First-principles data

crystal	case	functional	remark	log10 of the rate constant in cm³ molecule⁻¹ s⁻¹ (100 °C, high-pressure limit)	log10 of the rate constant in cm³ molecule⁻¹ s⁻¹ (200 °C, high-pressure limit)	log10 of the rate constant in cm³ molecule⁻¹ s⁻¹ (300 °C, high-pressure limit)	log10 of the rate constant in cm³ molecule⁻¹ s⁻¹ (400 °C, high-pressure limit)
ligand-exchange pathway from PtF6 + In(CH3)3 to Pt(CH3)F5 + In(CH3)2F in the gas phase	-	transition-state theory with Eckart tunneling on ωB97M-V//ωB97X-D3(BJ)	not checked against measurements; in ωB97M-V at 300 °C it's limited by collisions, so only an upper bound; one step's saddle wasn't found in DFT; overstated, as the saddle lies below the reactants; the pair may be trapped as a complex; strong spin-orbit coupling is left out	-9.7	-9.6	-9.6	-9.5
ligand-exchange pathway from SiHBr3 + AlH3 to SiH2Br2 + AlH2Br in the gas phase	-	transition-state theory with Eckart tunneling on ωB97M-V//ωB97X-D3(BJ)	not checked against measurements; overstated, as the saddle lies below the reactants	-15.1	-14.8	-14.6	-14.4
gas-phase reaction HfCpCl3 + cyclo[OSiH2OSiH2OSiH2] → Hf(OSiH2OSiH2OSiH2(cyclo[CHCHCHCHCH]))Cl3	second reactant: a molecular model of a siloxane ring of three Si; surface modeled: silica	transition-state theory with Eckart tunneling on ωB97M-V//ωB97X-D3(BJ)	not checked against measurements; another of the model's groups binds in the highest saddle, which may lie too low	-37.7	-33.2	-30.2	-28.1
gas-phase silylation Cu(iPr-amd) + SiHCl3 → Cu(SiCl3) + HiPr-amd	HiPr-amd: N,N'-diisopropylacetamidine, iPr-amd: N,N'-diisopropylacetamidinate	transition-state theory with Eckart tunneling on r2SCAN-D4//ωB97X-D3(BJ)	not checked against measurements; overstated, as the saddle lies below the reactants; the pair may be trapped as a complex	-9.6	-9.6	-9.8	-10.4
reaction of WO(OH)2F2 with H2O to form WO(OH)3F and HF in the gas phase	-	transition-state theory with Eckart tunneling on CCSD(T)//ωB97X-D3(BJ)	the same calculation in ωB97M-V missed its lab check on rates; its basis overbinds saddles with such heavy atoms, so the barrier is probably too low	-14.8	-14.7	-14.6	-14.5
gas-phase ligand exchange Ru(EtCp)(dmpd) + AlCl3 → Ru(EtCp)Cl + Al(dmpd)Cl2	dmpd: 2,4-dimethylpentadienyl	transition-state theory with Eckart tunneling on PW6B95-D3(BJ)//ωB97X-D3(BJ)	not checked against measurements; in ωB97M-V at 300 °C it's limited by the products' separation, so only an upper bound; overstated, as the saddle lies below the reactants; the pair may be trapped as a complex	-29.3	-24.7	-21.7	-19.6
Ir(PF3)4 + CH4 abstraction channel of the gas-phase IrH(PF3)4 + CH3 reaction	-	transition-state theory with Eckart tunneling on PBE0-D3(BJ)//ωB97X-D3(BJ)	not checked against measurements; overstated, as the saddle lies below the reactants; strong spin-orbit coupling is left out	-12.2	-12.4	-12.5	-12.6
reaction of BCl2OCH3 with CH3OH to form BCl(OCH3)2 and HCl in the gas phase	-	transition-state theory with Eckart tunneling on ωB97M-V//ωB97X-D3(BJ)	this method missed its lab check on rates	-17.9	-17.2	-16.7	-16.4
the gas-phase ligand exchange GeH4 + SiH2I2 → GeH3I + SiH3I	-	transition-state theory with Eckart tunneling on ωB97M-V//ωB97X-D3(BJ)	not checked against measurements	-37.9	-32.6	-29.1	-26.6
insertion SiBr4(g) + GeH2(g) → GeH2BrSiBr3(g)	-	transition-state theory with Eckart tunneling on r2SCAN-D4//ωB97X-D3(BJ)	the same calculation in ωB97M-V missed its lab check on rates; overstated, as the saddle lies below the reactants; may be far slower at low pressure	-11.7	-12.1	-12.4	-12.5
the gas-phase silylation Ti(CH3CH(CH3)O)4 + Si2H6 → Ti(CH3CH(CH3)O)3(SiH3) + SiH3OCH(CH3)2	-	transition-state theory with Eckart tunneling on PW6B95-D3(BJ)//ωB97X-D3(BJ)	not checked against measurements	-27.8	-25.3	-23.7	-22.5
gas-phase proton-transfer ligand exchange between MoOF4 and (CH3)3CNH2 forming MoO((CH3)3CNH)F3 + HF	-	transition-state theory with Eckart tunneling on PBE0-D3(BJ)//ωB97X-D3(BJ)	the same calculation in ωB97M-V missed its lab check on rates	-18.1	-17.4	-17.0	-16.7